Simulation summary

DFT-PBEsol predicts that Cd3BAsO3 in P63/mmc, hexagonal has a stiffness matrix element C44 of 16.81 GPa, a VRH Poisson's ratio of 0.336, a v_L (polycrystal) of 4.177 km/s, a transverse elastic wave velocity in the polycrystal of 2.074 km/s and a θ_D from the mean sound velocity of 282.2 K.